First-principles data

Au at the In position in CaFe2O4-type strontium indium oxide was studied in the study of a defect (r2SCAN, against HSE06's band edges), where its E<sub>form</sub> (mid-gap Fermi level, growth conditions favoring the defect) equals 1.75 eV.
Within r²SCAN, Sr7CaMn4Fe4O24 (R3m) is found to have a maximum magnetic moment on an individual atom of 3.19 μ_B, a magnetic polarization J of 0.58 T, a magnitude of the spin polarisation P at the Fermi energy of 100 % and an energy by which FM order is favored over the best competing order of -33 meV per magnetic atom.
a (110)-oriented cubic Pd<sub>13</sub>Te<sub>3</sub> surface (No. 227) was studied in RPBE (remark: on the Pd4Te side of (110), next to Pd), where its dissociation barrier of adsorbed O<sub>2</sub> (RPBE) equals 0.337 eV, its dissociative chemisorption energy of O<sub>2</sub> with fragments on neighbouring sites at the RPBE level equals -1.85 eV and its RPBE energy of the O<sub>2</sub> dissociation transition state relative to the gas-phase molecule and clean surface equals -0.05 eV.
Within PBEsol, a (150)-oriented orthorhombic Al<sub>3</sub>Pd<sub>4</sub>La<sub>2</sub> surface (No. 64) is found to have a work function Φ of 3.42 eV.
Ba3Fe3Ge2NbO14 (P321) was studied in HSE06, where its cell volume per atom equals 14.9 Å³ per atom.
Within r²SCAN, a neutral N vacancy in orthorhombic In<sub>2</sub>ZnGeN<sub>4</sub> (No. 31) (remark: unsure) is found to have a change in net spin moment caused by a single vacancy of 0.00 μ_B.
Pt3Sb2 (Ibam) was studied in r2SCAN+rVV10, where its formation enthalpy equals -0.37 eV atom⁻¹.
Within r2SCAN+rVV10, orthorhombic In<sub>4</sub>IrSr (No. 51) is found to have a net spin moment of 0.00 Bohr magnetons per atom.